hybrid DFT (HSE06) predicts that S on O's site in monoclinic HfO2 in P21/c (charge +1, spin 1/2, on the O site with 3 Hf at a mean 2.08 Å, about C1 symmetry, nucleus: O with 3 Hf at 2.06 to 2.23 Å and 1 S at 2.35 Å, 2.35 Å from the atom with the most spin) (remark: this charge is never the stable one) has a p contribution to the site's PAW-sphere spin magnetisation of 0.234 electrons.
ωB97M-V//ωB97X-D3(BJ) predicts that the gas-phase dissociative electron attachment e⁻ + 2-C4F6 → CF3CC + CF3⁻ (parent molecule: hexafluoro-2-butyne) (remark: not checked against measurements) has a 0 K thermochemical limit for the reaction of 3.67 eV.
r2SCAN+rVV10 gives the band of the umbrella of CH3 bonded to N (mixed with the antisymmetric deformation of CH3 bonded to N; 4 modes per cell) at the reacting site before the step O-H* + O-Hf(C5H5)(NMe2)2* → (O)2Hf(C5H5)(NMe2)* + HNMe2 (earlier: HfCp(NMe2)3 binds at O-H and loses NMe2 as HNMe2) on a-SiO2 (4.1 OH/nm²) (1.5 nm² surface cell) (remark: not checked against measurements; one small patch, and a learned potential made the glass) an integrated IR absorption intensity per cell, polarised along the surface normal of 1.5 km/mol.
PBEsol ΔSCF on r2SCAN+rVV10 geometries gives a surface N atom (bonded to 2 H and Si, and to Hf of the adsorbate; 0.2 Å above the adsorbate-free surface's top heavy atom) beside the adsorbed product of the step N-H* + Hf(NEt2)4 → N-Hf(NEt2)3* + HNEt2 on β-Si3N4(0001) slab terminated by 6.0 NH2 and 6.0 NH per square nanometer of surface (θ = 0.67 nm⁻²) (remark: its lab check passed, but had no case like this; the product may have lower forms) a N 1s BE (vs. E_vac of the adsorbate-free surface, one-point calibration to experiment) of 402.47 eV and a N 1s chemical shift referenced to the substrate's own N 1s line of 1.92 eV.
a collision-limit estimate on ωB97M-V//PBE0-D3(BJ) predicts that the gas-phase reaction [GeI2]2 → 2 GeI2 (remark: not checked against measurements) has an upper-bound log10 k(p→∞) at 200 °C, with k in s⁻¹ of 9.0, an upper-bound log10 k(p→∞) at 300 °C, with k in s⁻¹ of 10.8 and an upper-bound log10 k(p→∞) at 400 °C, with k in s⁻¹ of 12.0.
scalar-relativistic LDA gives the isolated neutral Kr–La diatomic system (head-on approach along the lowest potential curve found, at the stated c.m. energy) (remark: not checked against measurements) a distance of closest approach at 1 eV of 2.446 Å, a distance of closest approach at 3 eV of 2.200 Å, a distance of closest approach at 10 eV of 1.889 Å, a distance of closest approach at 30 eV of 1.587 Å, a distance of closest approach at 100 eV of 1.250 Å and a distance of closest approach at 300 eV of 0.953 Å.
ωB97M-V//r2SCAN+rVV10 gives the reaction Si-H* + SiHCl3 → Si-SiHCl2* + HCl (ligand exchange on a hydrogen-ended surface) on Si(100)-(2×1), with one H on each dimer atom (1.18 nm² cell) (remark: not checked against measurements) a transition-state energy relative to the adsorbed state of 2.10 eV, a transition state energy with respect to the isolated reactants of 1.74 eV, a ΔE‡_rev (adsorbed products) of 1.38 eV and an overall activation energy, largest rise from any state to a later one, with desorption included of 2.10 eV.
r2SCAN+rVV10//rev-vdW-DF2 predicts that CNH* → NH* + C* on Al/Sc-terminated Al3Sc(111) (remark: the same calculation in rev-vdW-DF2 missed its lab check) has an activation energy from the adsorbed reactant of 0.35 eV.
rev-vdW-DF2 gives CH3NH* dissociation to CH2NH* + H* over ε-TaN(10-11) with N termination a C–H distance in the transition state, breaking bond of 1.57 Å, an abs(ν_imag) at the TS, rigid slab of 900 cm^-1, a net QTAIM charge on the adsorbate in the transition state of -0.81 e and a zero-point vibrational energy correction to the forward reaction barrier of -0.14 eV.
DFT (r2SCAN) predicts that an O atom (neighbours In at 2.14 Å (which has 3 O), In at 2.17 Å (6 O), In at 2.18 Å (5 O), In at 2.41 Å (6 O); 2.83 Å from the defect) at an O vacancy holding one H (charge 0; as H on metal; the missing O was bonded to 2 In and 2 Ga; nearest metals Ga at 1.9 Å, Ga at 2.1 Å, In at 2.2 Å, In at 2.6 Å and Ga at 3.4 Å) in amorphous In-Ga oxide (In:Ga = 2:1) (remark: not checked against measurements; a learned potential made the glass; it may ionize in a larger cell; this form is never the stable one in HSE06) has an A_iso(¹⁷O) of -85.0 MHz, a ¹⁷O hyperfine coupling A_xx (smallest-magnitude principal value) of -71.0 MHz, a ¹⁷O hyperfine principal value (intermediate in magnitude) of -71.0 MHz and a largest-magnitude principal value of the ¹⁷O hyperfine tensor of -113 MHz.
r2SCAN + Landauer transport gives Al-site Ir at a CsCl-type IrAl asymmetrical GB (Σ75, (3 -4 0)/(2 -11 10), 52.2°) (minimum-energy configuration among those tested, 5.95 antisite atoms/nm²) (remark: this method missed its lab check on pure metals' clean boundaries; includes any change in the boundary's own structure; may not be converged) a solute-induced increase in specific grain boundary resistance of -0.52 fΩ m².
HISS predicts that V_O with added S near the a-HfO2/a-In3GaZn2O8 interface (in the amorphous In3GaZn2O8, 0.5 Å away from interface 1) (remark: one site in one model; a lower structure may be missing; not checked against measurements) has a binding energy of S relative to a free S atom (positive if bound), charge state +2 before and after binding of 2.30 eV.
transition-state theory on optB88-vdW//r2SCAN+rVV10 gives GaCl3 adsorbed on a full inhibitor layer of (dimethylamino)trimethylsilane (bound by SiMe3(NMe2) + H* → SiC3H9* + C2H7N; 2.7 per nm²), less one molecule per cell, on amorphous Al2O3 surface with an OH density of 7.2 nm⁻² (1.11 nm² surface unit cell, gas-phase pressure of 10 Pa) (remark: not checked against measurements; one patch of a glass that a learned potential made; the slab has a lower form; with estimated vibrations) a log10 of the equilibrium fractional coverage by the intact molecule at 250 °C, ignoring reactions of 0.0.
ωB97X-D3(BJ) gives the gas-phase reaction Ru(C2H5)Cp(CO) + Si(CH3)(OSiH3)3 → Ru(Si(OSiH3)3)(C2H5)(CH3)Cp(CO) (second reactant: a molecular model of a methyl; surface modeled: a low-k organosilicate) (remark: another of the model's groups binds in the highest saddle, which may lie too low) an entropy change from separated reactants to the transition state on the singlet potential energy surface at 298 K and 1 bar of -222.8 J/(mol K) and a ZPE contribution to ΔH‡ relative to the separated reactants on the singlet surface of 9.1 kJ mol⁻¹.
ωB97M-V//ωB97X-D3(BJ) gives Cl loss from HfCl3(OSiH3)⁺ to give HfCl2(OSiH3)⁺ in the gas phase (remark: not checked against measurements) a ΔE of dissociation at 0 K of 1.70 eV.
rev-vdW-DF2 gives the Co(0001)-mediated conversion of the SiOC(CH3)(CHC(CH3)(O)) adsorbate to acetylacetonate and Si adspecies (acac: acetylacetonate) (remark: not checked against measurements) a reaction energy with each species adsorbed separately of 0.03 eV.
r2SCAN+rVV10 predicts that the band of the N-H stretch of NH bonded to C and Ru (one mode per cell) at the reacting site after the step aniline → NHPh* + H* (aniline dissociates at a bond to H) on clean Ru(0001) (1.0 nm² surface cell) (remark: such values missed their lab check in r2SCAN+rVV10; the product may have lower forms) has a band position (harmonic approximation) of 3392 cm^-1, an anharmonic wavenumber ν̃_anh (Morse approximation) of 3221 cm^-1 and a harmonic wavenumber with deuterium substituted for hydrogen of 2480 cm^-1.
DFT (LDA) predicts that wurtzite-type Al0.75Sc0.25N containing Hf at 6.25% of cation sites and charge-balancing cation vacancies at 2.08% of cation sites ((0001) film, -2% biaxial strain, one Al32Sc12Hf3N48 SQS, single-domain) (remark: not checked against measurements) has a piezoelectric tensor element e33 of 2.54 C/m2, a piezoelectric tensor element e31 of -0.78 C/m2, a piezoelectric tensor element e15 of -0.38 C/m2 and an e31,f of -2.31 C/m2.
RPBE//r2SCAN+rVV10 gives initially bare rutile TiO2(110), after replacing 5.2 O per nm² by 2 Cl each (1.15 nm² cell) (remark: a rebuilt layer, which a real surface needn't reach; sensitive to the slab's thickness) a change in vacuum level on surface modification, aligned to the potential in the slab interior of 1.17 eV.
DLPNO-CCSD(T)/CBS//B3LYP-D4 plus ωB97M-V/SMD solvation with no outer waters gives the conversion of [Zn(H2O)6]²⁺ to [Zn(C3H10N2)(H2O)4]²⁺ in water with uptake of one C3H10N2 and loss of 2 H2O (ligand, in any protonation state: 1,3-diaminopropane) (remark: the same calculation in ωB97M-V/SMD missed its lab check; the method's mean absolute error on like measurements is 9.5 log units) a log₁₀ K_bind (25 °C) of 11.5.
transition-state theory with Eckart tunneling on CCSD(T)//ωB97X-D3(BJ) predicts that the gas-phase protolysis GeH4 + HCl → GeH3Cl + H2 (remark: the same calculation in ωB97M-V missed its lab check on rates; its basis overbinds saddles with such heavy atoms, so the barrier is probably too low) has a base-10 logarithm of the limiting high-pressure rate constant k_∞ in cm³ molecule⁻¹ s⁻¹ at 100 °C of -37.1, a base-10 logarithm of the limiting high-pressure rate constant k_∞ in cm³ molecule⁻¹ s⁻¹ at 200 °C of -31.7, a base-10 logarithm of the limiting high-pressure rate constant k_∞ in cm³ molecule⁻¹ s⁻¹ at 300 °C of -28.1 and a base-10 logarithm of the limiting high-pressure rate constant k_∞ in cm³ molecule⁻¹ s⁻¹ at 400 °C of -25.6.
harmonic transition-state theory on rev-vdW-DF2 predicts that the reaction SiHBr* → SiH* + Br* on Si-terminated ZrSi2(021) (axes c < a < b) (remark: this method missed its lab check on barriers) has a log10 of the forward rate coefficient in s⁻¹ at 200 °C of 10.3, a log10 of the forward rate coefficient in s⁻¹ at 300 °C of 10.6, a log10 of the forward rate coefficient in s⁻¹ at 400 °C of 10.9 and a log10 k_b (s⁻¹ per site, unit coverages) at 300 °C of 3.1.
r2SCAN+rVV10 predicts that initially bare Si0.5Ge0.5(100), with buckled dimers (p(2×2)), after adsorbing 8.2 F per nm² (1.23 nm² supercell) (remark: a rebuilt layer, which a real surface needn't reach; one random arrangement of the alloy) has an average Bader atomic charge before the modification, for lifted surface Si bonded to 3 of the added F of 0.03 e and a mean q_Bader(Si) after modification, lifted surface Si bonded to 3 added F atoms of 2.62 e.
transition-state theory on optB88-vdW//r2SCAN+rVV10 predicts that the reaction N-H* + hexyne → N-(hexyne·H)* (hexyne = 3-hexyne) on AlN(0001), with NH2 on three in four of the top Al atoms and NH3 on the rest (1.00 nm² cell, gas at 10 Pa) (remark: r2SCAN+rVV10 missed its lab check on sticking probabilities; a higher saddle may lie on the way; a lower path may exist; the polar slab has an unscreened field; the product can fall back, so it assumes a further step that takes 1 s) has a common logarithm of the net per-site reaction rate in s⁻¹ at 150 °C, competition from other reactions ignored of -16.2, a common logarithm of the net per-site reaction rate in s⁻¹ at 250 °C, competition from other reactions ignored of -13.4, a common logarithm of the net per-site reaction rate in s⁻¹ at 350 °C, competition from other reactions ignored of -12.0 and a common logarithm of the net per-site reaction rate in s⁻¹ at 450 °C, competition from other reactions ignored of -12.2.